DFT results

| Formula | Space group | System | Method | Result |
|---|---|---|---|---|
| rhombohedral SrAsH | R3m | cell parameters taken from SrPH | r²SCAN | mean nearest-neighbour distance 1.924 angstrom; average first-shell bond length around the As site 1.540 angstrom |
| cubic InTa7 | Fm-3m | cell parameters taken from Zr7In | r²SCAN | mean nearest-neighbour distance 3.192 angstrom; ⟨d⟩ from the Ta site to its 12 NNs 3.192 angstrom |
| BSi2As | I-42d | on the lattice of BSi2P | r²SCAN | mean nearest-neighbour distance 2.069 angstrom; ⟨d⟩ from the As site to its 4 NNs 2.340 angstrom |
| rhombohedral ordered Si0.3Ge0.7 | R3m | under biaxial strain of +2% in the (0001) plane, other dimensions fixed | r²SCAN | mean nearest-neighbour distance 2.438 angstrom; minimum distance from Ge to its nearest neighbors 2.411 angstrom; distance from Ge to its farthest first-shell neighbor 2.473 angstrom |
| monoclinic ordered Ga0.4Al0.6As | Cm | -2.4% axial strain along [100] at fixed cross-section | HSE06 | mean nearest-neighbour distance 2.428 angstrom; minimum distance from Al to its nearest neighbors 2.425 angstrom; distance from Al to its farthest first-shell neighbor 2.446 angstrom |
| orthorhombic WTa2CO2 | Amm2 | cell parameters taken from Ta2WCN2 | r²SCAN | mean nearest-neighbour distance 2.170 angstrom; ⟨d⟩ from the O site to its 6 NNs 2.246 angstrom |
| tetragonal Ti2Hf2C3 | I4/mmm | cell parameters taken from Hf2Mo2C3 | r²SCAN | mean nearest-neighbour distance 2.132 angstrom; ⟨d⟩ from the Ti site to its 4 NNs 2.205 angstrom |
| tetragonal Li2AgPS4 | I-42m | [100], [001] shear strain component = +2.25% | HSE06 | mean nearest-neighbour distance 2.208 angstrom; minimum distance from Ag to its nearest neighbors 2.611 angstrom; distance from Ag to its farthest first-shell neighbor 2.620 angstrom |
| trigonal Ga5InSb6 | P3m1 | under biaxial strain of -3% in the (10-10) plane, other dimensions fixed | r²SCAN | mean nearest-neighbour distance 2.613 angstrom; minimum distance from In to its nearest neighbors 2.713 angstrom; distance from In to its farthest first-shell neighbor 2.755 angstrom |
| cubic lanthanum polonide (LaPo) | Fm-3m | - | PBEsol | mean nearest-neighbour distance 3.271 angstrom; average bond length from La to its 6 closest atoms 3.271 angstrom |
| orthorhombic Au2Ca | Imma | cell parameters taken from CaZn2 | r²SCAN | mean nearest-neighbour distance 2.750 angstrom; ⟨d⟩ from the Au site to its 4 NNs 2.664 angstrom |
| tetragonal CdNiCo2N | P4/mmm | cell parameters taken from Co2NiZnN | r²SCAN | mean nearest-neighbour distance 2.020 angstrom; ⟨d⟩ from the Cd site to its 12 NNs 2.640 angstrom |